DFT results

Q: What does r2SCAN+rVV10 give for the reaction Ge-Se + H2 → Ge-H + H-Se of one molecule with one Ge-Se bond in non-crystalline GeSe (at one 2.4 Å Ge–Se bond picked for a low product, with the attacked Ge bonded to 4 Se, and the leaving Se to 2 Ge at 94° to the bond, with the molecule next to it before reaction) (remark: a learned potential made the glass)?
A: The Ge···Se separation of the attacked centre and the leaving atom is 2.39 Å, the separation between the Ge under attack and the incoming molecule's attacking H is 3.67 Å, the d(H_attacking–H_transferred) is 0.75 Å and the d(Se_leaving–H_transferred) is 3.43 Å.

Q: What does r2SCAN+rVV10 give for the reaction Ge-Se + H2S → Ge-SH + H-Se of one molecule with one Ge-Se bond in amorphous GeSe2 (at one 2.4 Å bond picked for a low transition state, with the attacked Ge bonded to 4 Se, and the leaving Se to 2 Ge at an angle of 81° to the bond, with the molecule beside it, before it reacts) (remark: a learned potential made the glass)?
A: The Ge···Se separation of the attacked centre and the leaving atom is 2.40 Å, the interatomic distance from the attacked Ge center to the S of the reacting molecule is 3.92 Å, the S–H distance (S from the molecule, H the transferred atom) is 1.35 Å and the d(Se_leaving–H_transferred) is 4.12 Å.